Computed values

Crystal, Symmetry, System, Theory, Result
magnesium cadmium zinc sulfide (Mg2CdZnS4), "I-42m, #121", H_{i}, HSE, (1+/1−) CTL above the VBM 2.40 eV; (1+/1−) CTL below the CBM 1.06 eV
CuPN2, "I-42d, #122", Mg_{Cu}, HSE, (1+/0) CTL above the VBM 3.23 eV; donor ionization energy (1+/0) 0.05 eV